crystal	symmetry	case	functional	remark	RI at 589 nm
L12 TiPt3	Pm-3m	-3% uniaxial strain along [110]	DFT (PBEsol)	doubtful: two programs disagree under PBEsol	5.005